Formula  System  Theory  Remark  O 1s binding energy shift in the initial-state approximation, relative to the O mean in the pristine film [eV]  O 1s BE shift (initial state only, same atom, defective minus pristine) [eV]
low-density a-InGaZnO4 (ρ = 5.24 g/cm³)  O atom (bonded to 1 In, 1 Ga and 1 Zn; 3.31 Å from the defect) at interstitial H (charge +1; as a hydroxyl; nearest metals Zn at 2.4 Å, In at 2.6 Å, In at 2.9 Å, In at 3.1 Å and Ga at 3.2 Å)  DFT (r2SCAN)  not checked against measurements; a learned potential made the glass; without the cell's charged background, about 0.2 eV higher per unit of positive charge; with the core hole its sign may differ  -0.07  0.07